Task: estimate the HSE06 hybrid DFT result for the B_O defect in hafnon (HfO4Si).
Answer: B–O nearest-neighbour bond length for charge +5 1.47 Å, boron displacement from the lattice site in the +5 charge state 1.86 Å, B–O nearest-neighbour bond length for charge +3 1.47 Å, boron displacement from the lattice site in the +3 charge state 1.83 Å, B–O nearest-neighbour bond length for charge +2 1.50 Å and boron displacement from the lattice site in the +2 charge state 1.46 Å

Q: What does HSE06 hybrid DFT give for the B_In defect in bixbyite In2O3 (Wyckoff position 24d, coordinated by 6 O at an average distance of 2.19 Å)?
A: The B–O nearest-neighbour bond length for charge +4 is 1.38 Å, the boron displacement from the lattice site in the +4 charge state is 1.06 Å, the B–O nearest-neighbour bond length for charge +2 is 1.45 Å, the boron displacement from the lattice site in the +2 charge state is 0.86 Å, the B–O nearest-neighbour bond length for charge 0 is 1.40 Å and the boron displacement from the lattice site in the 0 charge state is 1.08 Å.

Task: estimate the DD-RSH-CAM result for the B_In defect in GaInO4Zn [R3m, No. 160].
Answer: B–O nearest-neighbour bond length for charge +2 1.48 Å, boron displacement from the lattice site in the +2 charge state 0.76 Å, B–O nearest-neighbour bond length for charge 0 1.41 Å and boron displacement from the lattice site in the 0 charge state 1.04 Å

Q: What does r2SCAN meta-GGA give for interstitial B in WO3 [P21/c]?
A: The B–O nearest-neighbour bond length for charge +3 is 1.36 Å.

Q: What does r2SCAN meta-GGA give for the B_i defect in Al2MgO4 spinel [Fd-3m, No. 227]?
A: The B–O nearest-neighbour bond length for charge +3 is 1.37 Å, the B–O nearest-neighbour bond length for charge +1 is 1.22 Å and the B–O nearest-neighbour bond length for charge -2 is 1.47 Å.

Q: What does HSE06 hybrid DFT give for the B_i defect in sinoite (N2OSi2)?
A: The B–O nearest-neighbour bond length for charge -3 is 1.46 Å.

Task: estimate the DD-RSH-CAM result for the B_O defect in t-HfO2.
Answer: B–O nearest-neighbour bond length for charge +5 1.45 Å, boron displacement from the lattice site in the +5 charge state 2.20 Å, B–Hf nearest-neighbour bond length for charge -3 2.11 Å and boron displacement from the lattice site in the -3 charge state 0.24 Å

Q: What does HSE06 hybrid DFT give for the B_O defect in Cu2O [Pn-3m, No. 224]?
A: The B–O nearest-neighbour bond length for charge +1 is 1.26 Å, the boron displacement from the lattice site in the +1 charge state is 0.58 Å, the B–O nearest-neighbour bond length for charge 0 is 1.29 Å, the boron displacement from the lattice site in the 0 charge state is 0.57 Å, the B–O nearest-neighbour bond length for charge -1 is 1.30 Å and the boron displacement from the lattice site in the -1 charge state is 0.58 Å.

Q: What does HSE06 hybrid DFT give for B on O's site in rutile GeO2 [P42/mnm]?
A: The B–O nearest-neighbour bond length for charge +1 is 1.46 Å, the boron displacement from the lattice site in the +1 charge state is 1.95 Å, the B–Ge nearest-neighbour bond length for charge -1 is 1.94 Å and the boron displacement from the lattice site in the -1 charge state is 0.06 Å.

Task: estimate the DD-RSH-CAM result for the B_i defect in anatase O2Ti [I41/amd, No. 141].
Answer: B–O nearest-neighbour bond length for charge +3 1.36 Å

Task: estimate the DD-RSH-CAM result for the B_O defect in MgO.
Answer: B–O nearest-neighbour bond length for charge +5 1.35 Å, boron displacement from the lattice site in the +5 charge state 2.09 Å, B–O nearest-neighbour bond length for charge +4 1.39 Å, boron displacement from the lattice site in the +4 charge state 2.01 Å, B–O nearest-neighbour bond length for charge +3 1.48 Å and boron displacement from the lattice site in the +3 charge state 1.85 Å

Task: estimate the r2SCAN meta-GGA result for the B_Te defect in α-O2Te [P41212, No. 92] (remark: this charge state isn't settled).
Answer: B–O nearest-neighbour bond length for charge +1 1.35 Å, boron displacement from the lattice site in the +1 charge state 0.81 Å, B–O nearest-neighbour bond length for charge -1 1.35 Å, boron displacement from the lattice site in the -1 charge state 1.34 Å, B–O nearest-neighbour bond length for charge -3 1.37 Å and boron displacement from the lattice site in the -3 charge state 1.35 Å

Task: estimate the DD-RSH-CAM result for the B_Ti defect in tetragonal BaO3Ti [P4mm, No. 99] (remark: the perfect host is probably unstable at 0 K; this charge state isn't settled).
Answer: B–O nearest-neighbour bond length for charge +3 1.41 Å, boron displacement from the lattice site in the +3 charge state 1.09 Å, B–O nearest-neighbour bond length for charge +2 1.42 Å, boron displacement from the lattice site in the +2 charge state 0.88 Å, B–O nearest-neighbour bond length for charge -1 1.37 Å and boron displacement from the lattice site in the -1 charge state 0.99 Å

Q: What does HSE06 hybrid DFT give for the B_i defect in OZn (remark: this charge state isn't settled)?
A: The B–O nearest-neighbour bond length for charge +3 is 1.39 Å.

Task: estimate the DD-RSH-CAM result for the B_O defect in wurtzite BeO [P63mc, No. 186] (remark: this charge state isn't settled).
Answer: B–O nearest-neighbour bond length for charge +5 1.44 Å, boron displacement from the lattice site in the +5 charge state 2.57 Å, B–O nearest-neighbour bond length for charge +3 1.44 Å, boron displacement from the lattice site in the +3 charge state 1.06 Å, B–Be nearest-neighbour bond length for charge 0 1.86 Å and boron displacement from the lattice site in the 0 charge state 0.01 Å

Q: What does r2SCAN meta-GGA give for the B_O defect in C-type O3Y2?
A: The B–O nearest-neighbour bond length for charge +2 is 1.40 Å, the boron displacement from the lattice site in the +2 charge state is 2.33 Å, the B–Y nearest-neighbour bond length for charge -2 is 2.29 Å, the boron displacement from the lattice site in the -2 charge state is 0.32 Å, the B–Y nearest-neighbour bond length for charge -3 is 2.28 Å and the boron displacement from the lattice site in the -3 charge state is 0.41 Å.

Task: estimate the HSE06 hybrid DFT result for B on Sn's site in rutile SnO2 [P42/mnm].
Answer: B–O nearest-neighbour bond length for charge -1 1.41 Å and boron displacement from the lattice site in the -1 charge state 1.15 Å

Q: What does DD-RSH-CAM give for the B_O defect in ferroelectric LiNbO3?
A: The B–O nearest-neighbour bond length for charge -1 is 1.37 Å, the boron displacement from the lattice site in the -1 charge state is 1.62 Å, the B–Nb nearest-neighbour bond length for charge -3 is 2.03 Å and the boron displacement from the lattice site in the -3 charge state is 0.69 Å.

Q: What does HSE06 hybrid DFT give for the B_i defect in B-Nb2O5?
A: The B–O nearest-neighbour bond length for charge +3 is 1.38 Å, the B–O nearest-neighbour bond length for charge +2 is 1.37 Å and the B–O nearest-neighbour bond length for charge +1 is 1.37 Å.

Q: What does HSE06 hybrid DFT give for B on Zr's site in ZrO2 [Pca21]?
A: The B–O nearest-neighbour bond length for charge -1 is 1.37 Å and the boron displacement from the lattice site in the -1 charge state is 1.27 Å.

Task: estimate the DD-RSH-CAM result for the B_O defect in HfO4Zr [P-1, No. 2] (ordered alloy, Wyckoff position 2i with 1 Hf, 2 Zr and 1 O neighbors at an average distance of 2.20 Å).
Answer: B–O nearest-neighbour bond length for charge +5 1.44 Å, boron displacement from the lattice site in the +5 charge state 2.06 Å, B–O nearest-neighbour bond length for charge +3 1.47 Å, boron displacement from the lattice site in the +3 charge state 1.36 Å, B–O nearest-neighbour bond length for charge +1 1.51 Å and boron displacement from the lattice site in the +1 charge state 1.44 Å

Task: estimate the r2SCAN meta-GGA result for the B_O defect in hexagonal La2O3 (Wyckoff 1a site, coordinated by 6 La and 6 O, mean neighbour distance 2.94 Å).
Answer: B–O nearest-neighbour bond length for charge +5 1.38 Å, boron displacement from the lattice site in the +5 charge state 0.81 Å, B–O nearest-neighbour bond length for charge +1 1.43 Å, boron displacement from the lattice site in the +1 charge state 0.21 Å, B–La nearest-neighbour bond length for charge -2 2.73 Å and boron displacement from the lattice site in the -2 charge state 0.00 Å

Q: What does r2SCAN meta-GGA give for the B_Ga defect in beta-Ga2O3 [C2/m, No. 12] (at the 4i position with 4 O nearest neighbours at 1.85 Å on average)?
A: The B–O nearest-neighbour bond length for charge +1 is 1.48 Å, the boron displacement from the lattice site in the +1 charge state is 0.18 Å, the B–O nearest-neighbour bond length for charge 0 is 1.39 Å and the boron displacement from the lattice site in the 0 charge state is 0.52 Å.

Q: What does DD-RSH-CAM give for the B_Ce defect in ceria (CeO2)?
A: The B–O nearest-neighbour bond length for charge +3 is 1.44 Å, the boron displacement from the lattice site in the +3 charge state is 1.05 Å, the B–O nearest-neighbour bond length for charge -1 is 1.36 Å and the boron displacement from the lattice site in the -1 charge state is 1.47 Å.